Simulation summary

| Crystal | Space group | Method | Density of states N(E) averaged over approximately EF ± 0.4 eV [states/eV per atom] |
|---|---|---|---|
| A15 PtMo3 | Pm-3n | revTPSS | 1.003 |